Calculations on the band of the bend of OH bonded to Si (mixed with the Si-O stretch of OH bonded to Si; bend of OH bonded to Hf and Si; the higher in wavenumber of 2 such; one mode per cell) at the reacting site after the step Hf-O-H* + AlMe3 → Hf-O-AlMe2* + CH4 (earlier: HfCl4 binds at O-H and loses Cl as HCl, then H2O replaces the grafted group's Cl with OH, releasing HCl (three times)) on SiO$_2$(101) (α-cristobalite, 4.9 single silanols/nm²) (computational cell 1.6 nm² in area) with r2SCAN+rVV10 (remark: not checked against measurements; the product may have lower forms) yield a per-cell infrared absorption intensity for light polarized normal to the surface of 0.7 km/mol.